Simulation summary

## Mn solute at the fcc Cu Σ5 (001) twist grain boundary, 1 solute atom per 0.64 nm²
r2SCAN results
remark: this method missed its lab check
solute binding energy at the most stable site relative to a substitutional site in bulk Cu, negative if bound: -0.24 eV

## amorphous InGaZnO_x (In/Ga/Zn molar ratio 1/1/2), Zn atom (bonded to 3 O at 1.88 to 1.93 Å), pristine, quenched model 5
r2SCAN results
remark: such values missed their lab check; a learned potential made the glass
C_Q (e²qQ/h) of ⁶⁷Zn: 53.7 MHz
quadrupole asymmetry parameter η: 0.16